First-principles data

| Crystal | Space group | Case | Method | Result |
|---|---|---|---|---|
| Cu | Fm-3m | solute Co on the (111) surface, unreconstructed, with the B step (close-packed, with a triangular microfacet), on the vicinal (332) surface with terraces 11.7 Å wide, one Co per 7.6 Å of step, with Co in place of a top-layer Cu atom in the terrace's middle | PBEsol | perpendicular distance d⊥ above the bulk-terminated terrace -0.12 Å; nearest Co–Cu separation 2.45 Å |
| Rh | Fm-3m, #225 | H adatom on the (111) surface, surface: vicinal (332) (unreconstructed), step: B (close-packed, triangular microfacet), terrace width: 12.3 Å, coverage: 1 H/8.0 Å of step, site: mid-terrace hcp hollow, coordination: 3 Rh_terrace | PBEsol | perpendicular distance d⊥ above the bulk-terminated terrace 0.92 Å; nearest H–Rh separation 1.84 Å |